First-principles data

At the r2SCAN with HSE06 band edges level, the Ir–Ge(001) interface shows an electron barrier of 0.749 eV and a hole barrier of -0.0959 eV. In the lab, Ir on Ge shows a Schottky barrier for electrons of 0.42 eV (300 K, n-type).

According to r2SCAN with HSE06 band edges, the Gd–InGaP₂(001) interface (remark: this method failed a lab check: a barrier's change between two contacts on one III–V crystal; this method failed a lab check: a barrier's change between two nitrides or other such compounds on Si or Ge; 4f levels left out) has an electron barrier of 0.465 eV and a hole barrier of 1.27 eV.

According to r2SCAN+rVV10 with HSE06 band edges, a tetragonal MoO₂(100)/CdCN₂(011̄2) stack, fit 2 (remark: this method failed a lab check: a barrier's change between two metals on one substrate) has an electron barrier of 2.94 eV and a hole barrier of 0.662 eV.

According to r2SCAN with HSE06 band edges, W on GaSb(001) (remark: this method failed a lab check: a barrier's change between two contacts on one III–V crystal; this method failed a lab check: a barrier's change between two nitrides or other such compounds on Si or Ge) has an electron barrier of 0.448 eV and a hole barrier of 0.0898 eV.

According to r2SCAN+rVV10 with HSE06 band edges, an Al(111)/SrCaSn(001) stack (remark: this method failed a lab check: a barrier's change between two metals on one substrate) has an electron barrier of 0.384 eV and a hole barrier of 0.235 eV.

According to r2SCAN+rVV10 with HSE06 band edges, a NiAl(110)/ZnSnP₂(110) stack (remark: this method failed a lab check: a barrier's change between two metals on one substrate) has an electron barrier of 0.738 eV and a hole barrier of 0.979 eV.

At the r2SCAN+rVV10 with HSE06 band edges level, an Al(100)/Sr₂In₂O₅(100) stack (remark: this method failed a lab check: a barrier's change between two metals on one substrate) shows an electron barrier of 0.207 eV and a hole barrier of 2.09 eV.

At the r2SCAN+rVV10 with HSE06 band edges level, a Ta₂C(0001)/CuGaSe₂(101) stack (remark: this method failed a lab check: a barrier's change between two metals on one substrate) shows an electron barrier of 0.843 eV and a hole barrier of 0.521 eV.